{"formula": "GeSi2", "sg": "C2/m", "case": "+1.5% uniaxial strain along [100]", "xc": "DFT (PBE)", "electron effective mass [m_e]": 0.20}
{"formula": "SrAgOF", "sg": "P4/nmm, no. 129", "xc": "SevenNet-0 (machine-learned potential)", "atomic volume [A^3/atom]": 16}